First-principles data

1. oxidation of the Ge-Ge bond in the Ge(GeH3)2(OH)-GeH3 cluster (a model for germanium) by CH3C(O)OOH in the presence of HF in aqueous medium, stepwise oxidation mechanism, with 3 additional explicit waters, etchant as a preformed complex at 1 M: PBE0-D3(BJ)/SMD//B3LYP-D4 (remark: this method missed its lab check) G(reactant complex) − G(separated reactants) at 25 °C 7.4 kJ mol⁻¹, Gibbs free energy change for forming the intermediate adduct from the separated reactants at 25 °C 25.4 kJ mol⁻¹, ΔG_rel(TS2) vs. separated reactants, 2 Ge-O bonds made, Ge-Ge and O-O broken, 25 °C 90.2 kJ mol⁻¹, ΔG_PC relative to isolated reactants (T = 25 °C) -347.7 kJ mol⁻¹
2. combined attack of HF and H3O⁺ in water that cleaves the Hf–N bond of the oxidized hafnium nitride surface model HfF3-NHHf(OH)3, explicit solvation by 3 extra waters, 1 molar etchant in preassociated form, bond from metal to entering group formed first: r²SCAN-D4/SMD//B3LYP-D4 (remark: this method missed its lab check; includes the metal's uptake of water; the metal may hold too few waters; forms with a further bridge, which can be much lower, were left out) G(reactant complex) − G(separated reactants) at 25 °C -214.3 kJ mol⁻¹, relative Gibbs energy of TS1 (Hf-F formation, 25 °C, separated reactants taken as zero) -186.3 kJ mol⁻¹, relative Gibbs energy ΔG of the intermediate (bond uncleaved, incoming non-water group bound to the metal, 25 °C, separated reactants as zero) -245.9 kJ mol⁻¹, ΔG‡(TS2) with respect to the separated reactants for Hf–N bond scission at 25 °C -200.1 kJ mol⁻¹, ΔG_PC relative to isolated reactants (T = 25 °C) -331.2 kJ mol⁻¹
3. the aqueous cleavage of the Si-Si bond of SiF3-SiH2CH3 (a cluster model of carbon-doped silicon) by water, 3 further explicit waters, in pure water, associative path: DLPNO-CCSD(T)/CBS//B3LYP-D4 plus ωB97M-V/SMD solvation (remark: this method missed its lab check) G(reactant complex) − G(separated reactants) at 25 °C 24.8 kJ mol⁻¹, relative Gibbs energy of TS1 (Si-O formation, 25 °C, separated reactants taken as zero) 29.5 kJ mol⁻¹, ΔG for forming the first intermediate, an adduct, from the separate reactants at 25 °C 28.7 kJ mol⁻¹, ΔG(separated reactants → transition state 2) for forming the Si–O bond at 25 °C 55.0 kJ mol⁻¹, ΔG of the second intermediate vs. separated reactants (adduct, 25 °C) 51.0 kJ mol⁻¹, Gibbs energy of the third transition state relative to the separated reactants (Si-Si breaks and H transfer, 25 °C) 146.1 kJ/mol
4. H2O2 cleavage of the Si–N bond in Si(NHSiH3)2(OH)–NHSiH3 (Si3N4 cluster model) in aqueous solution, without O–O bond scission, 3 extra explicit H2O, [etchant] = 1 M, associative pathway: LC-ωPBE-D3(BJ)/SMD//B3LYP-D4 (remark: this method missed its lab check) G(reactant complex) − G(separated reactants) at 25 °C 23.1 kJ mol⁻¹, relative Gibbs energy of TS1 (Si-O formation, 25 °C, separated reactants taken as zero) 96.6 kJ mol⁻¹, Gibbs free energy change for forming the intermediate adduct from the separated reactants at 25 °C 44.1 kJ mol⁻¹, ΔG‡(TS2) with respect to the separated reactants for Si–N bond scission at 25 °C 47.7 kJ mol⁻¹, ΔG_PC relative to isolated reactants (T = 25 °C) 12.4 kJ mol⁻¹